Calculated properties

We ran r²SCAN on polar orthorhombic (Pca21) Hf0.5Zr0.5O2 with Al on 12.5% of the cation sites and Mo on 6.25% of the cation sites (stress-free, one quasi-random Hf13Zr13Al4Mo2O64 cell, single domain, axis 1 the long one and 3 along the polarization as counted from fluorite) (remark: not checked against measurements) and found that its piezoelectric stress constant e33 is -2.39 C m⁻², its piezoelectric stress constant e31 is -4.14 C m⁻², its piezoelectric stress constant e32 is -2.03 C m⁻², its piezoelectric stress constant e15 is -0.74 C m⁻² and its piezoelectric stress constant e24 is 0.35 C m⁻². When w-ZnO with 4.17% Al and 2.08% compensating vacancies on the cation sublattice (cell and ions relaxed to zero stress, one Zn45Al2O48 SQS cell, single ferroelectric domain) is calculated with PBEsol (remark: not checked against measurements; the gap is narrow, which makes responses unsure), the piezoelectric stress constant e33 is 1.28 C m⁻², the piezoelectric stress constant e31 is -0.59 C m⁻², the piezoelectric stress constant e15 is -0.49 C m⁻² and the effective e31 of a clamped film is -1.23 C m⁻². When polar orthorhombic (Pca21) HfO2 with Sr on 3.12% of the cation sites and W on 3.12% of the cation sites (stress-free, one quasi-random Hf30SrWO64 cell, single domain, axis 1 the long one and 3 along the polarization as counted from fluorite) is calculated with r²SCAN (remark: not checked against measurements), the piezoelectric stress constant e33 is -1.46 C m⁻², the piezoelectric stress constant e31 is -2.50 C m⁻², the piezoelectric stress constant e32 is -1.60 C m⁻², the piezoelectric stress constant e15 is -0.37 C m⁻² and the piezoelectric stress constant e24 is 0.64 C m⁻². When Mg/W co-substituted Pca2₁ Hf0.5Zr0.5O2 (Mg on 6.25% of cation sites, W on 6.25% of cation sites) (unstressed, one Hf14Zr14Mg2W2O64 special quasi-random structure, single-domain, long axis labelled 1, positive 3 along the polarization relative to the fluorite parent phase) is calculated with r²SCAN+rVV10 (remark: not checked against measurements), the piezoelectric stress constant e33 is -1.61 C m⁻², the piezoelectric stress constant e31 is -2.14 C m⁻², the piezoelectric stress constant e32 is -1.65 C m⁻², the piezoelectric stress constant e15 is -0.34 C m⁻² and the piezoelectric stress constant e24 is 0.67 C m⁻². We ran LDA on polar orthorhombic ZrO2 (space group Pca2_1) with 3.12% of the cations replaced by Al and 1.56% of the anions replaced by H (unstressed, one Zr31AlO63H special quasi-random structure, single-domain, long axis labelled 1, positive 3 along the polarization relative to the fluorite parent phase) (remark: not checked against measurements) and found that its piezoelectric stress constant e33 is -1.94 C m⁻², its piezoelectric stress constant e31 is -1.27 C m⁻², its piezoelectric stress constant e32 is -1.76 C m⁻², its piezoelectric stress constant e15 is -0.19 C m⁻² and its piezoelectric stress constant e24 is 0.79 C m⁻². When polar orthorhombic (Pca21) HfO2 with Lu on 6.25% of the cation sites and compensating vacancies on 1.56% of the O sites ((111) film at -2% biaxial strain, one quasi-random Hf30Lu2O63 cell, single domain, axis 1 the long one and 3 along the polarization as counted from fluorite) is calculated with r²SCAN (remark: not checked against measurements), the piezoelectric stress constant e33 is -1.35 C m⁻², the piezoelectric stress constant e31 is -1.08 C m⁻², the piezoelectric stress constant e32 is -1.36 C m⁻², the piezoelectric stress constant e15 is -0.12 C m⁻² and the piezoelectric stress constant e24 is 0.68 C m⁻².